Calculated properties

When V2Sn3S6Se4 (P3m1) is calculated with SCAN+rVV10, the magnetic moment per atom is 0.14 μ_B/atom.
We ran r²SCAN on NpSe2 (P4/nmm) and found that its magnetic moment per atom is 1.30 μ_B/atom.
When NiVO4 (Imma) is calculated with r²SCAN, the magnetic moment per atom is 0.17 μ_B/atom.
When MnHgF2 (C2/m) is calculated with r²SCAN, the magnetic moment per atom is 0.00 μ_B/atom.